| compound | symmetry | system | theory | remark | result |
|---|---|---|---|---|---|
| rutile TiO2 | P42/mnm, No. 136 | Fe-on-Ti substitution, 1 in 8 | DFT (LDA) | - | unit cell dimension a 4.525 angstrom; c 2.896 angstrom; average distance from the impurity site to the 6 nearest atoms 1.869 angstrom; ΔV_atom/V_atom -1.720 % |
| Ge1 O4 Sn1 | - | (001) slab, about 8 Å thick ({101} on the underlying tetragonal axes), with Se for the outermost O | DFT-PBEsol | - | average nearest-neighbor distance 2.027 angstrom; vertical distance between the top and bottom atoms 8.232 angstrom; first-neighbor distance from a substitutional site to the film's host atoms 2.379 angstrom |
| Cd1 Ga2 Ge1 N4 | I-4, No. 82 | Ag-on-Cd substitution, under +1.5% of biaxial strain in the (001) plane, 1 in 4 | DFT-PBEsol | - | unit cell dimension a 4.660 angstrom; c 9.080 angstrom; average distance from the impurity site to the 4 nearest atoms 2.219 angstrom; ΔV_atom/V_atom 0.025 % |
| O2 Zr1 | Ccce, No. 68 | Y-on-Zr substitution, under +2% of biaxial strain in the (110) plane, 1 in 8 | DFT-PBEsol | - | energy of substitution 2.1 eV |
| Fe2Co2PtNi | P4mm | neutral Co vacancy (13-fold site), 24-atom cell | DFT-PBE | - | average outward displacement of the defect's nearest neighbors -0.048 angstrom; largest displacement of a host atom 0.080 angstrom |
| Br3 Cu1 Rb1(010) surface | Pbcn, No. 60 | 18.3 Å film | DFT (LDA) | not the ground state | net magnetization 0.0 μB per atom |
| Al5 Ga1 Sb6 | P3m1, No. 156 | Zn-on-Al substitution (site 1 of 5), 1 in 15 | DFT-r2SCAN | doubtful | energy of substitution 0.7 eV |
| I3 P1 | R-3, No. 148 | - | DFT (LDA) | - | compression modulus 30 GPa |
| Mn3Sn | P63/mmc | (0001) surface, 8.5 Å film | PET-OMat-S (machine-learned potential) | - | surface energy per unit area 1.4 J/m2 |
| Hf4 N7 Ti3 | R-3m, No. 166 | - | DFT-r2SCAN | - | unit cell dimension a 3.129 angstrom; c 53.17 angstrom |
| Ni1 Sc1 Si1(010) surface | Pnma, No. 62 | 4.0 Å film | DFT-PBE | - | average nearest-neighbor distance 2.384 angstrom; film thickness t from the outermost nuclear positions 1.938 angstrom; separation of the closest pair of atoms 2.304 angstrom |
| H4 Mg3 O5 | P-3m1, No. 164 | neutral missing Mg atom (site 2 of 2), 48-atom cell, from the pure elements | PBEsol+D3 | doubtful: it includes the strain energy of another functional's geometry | defect formation enthalpy ΔH_f 10.0 eV |
| C1 N1 Ti2 | P4/mmm, No. 123 | - | MACE-MPA-0 (machine-learned potential) | - | mean atomic volume 10 Å³/atom |
| Mo1 Nb1 S4 | C2/m, No. 12 | - | DFT-PBE | doubtful | D(E) averaged from about 0.4 eV below to about 0.4 eV above E_F 0.450 states/eV per atom |
| Ge2 N4 Si1 | R3m, No. 160 | Ga-on-Ge substitution (4-fold site), 1 in 8 | DFT-PBEsol | - | unit cell dimension a 5.714 angstrom; c 14.05 angstrom; average distance from the impurity site to the 4 nearest atoms 1.908 angstrom; ΔV_atom/V_atom 0.758 % |
| In1 N3 Sc1 Y1(110) surface | I4mm, No. 107 | 9.4 Å film | r²SCAN+rVV10 | - | electron affinity χ 2.6 eV |